Simulation summary

Within HSE06 hybrid DFT, scheelite-type BiAsO<sub>4</sub> is found to have a formation energy from the elements of -1.29 eV/atom. In the lab, BiAsO4 (phase not stated) shows a formation enthalpy of -795.21 kJ/mol (298.15 K).
Within the study of a defect (r2SCAN, against HSE06's band edges), Ni at an interstitial site (Ni<sub>i</sub>) in zinc-blende GaN (F-43m) is found to have an E<sub>f</sub>(defect) at E<sub>F</sub> = (E<sub>V</sub> + E<sub>C</sub>)/2 for the most favorable chemical potentials of 4.95 eV and an interstitial E<sub>f</sub> at E<sub>F</sub> = E<sub>g</sub>/2 (elemental chemical potential) of 4.28 eV.